Simulation summary

compound  case  method  remark  E_B(C 1s) (E_F = 0, calibrated to one experimental line) [eV]
bare Cu(100) slab  C atom (bonded to 3 H and N; one of 2 alike) of intact adsorbed SiMe3(NMe2), coverage 0.99 × 10¹⁴ cm⁻²  PBEsol ΔSCF on r2SCAN+rVV10 geometries  its lab check passed, but had no case like this  285.60